Computed values

Crystal  Symmetry  System  Functional  Total spin magnetic moment of the cell [Bohr magnetons]  Largest on-site spin moment [Bohr magnetons]
CuHg2GaTe4  I-42m  Ni substituting for Cu, 1 in 4  DFT (r2SCAN)  1.074  0.834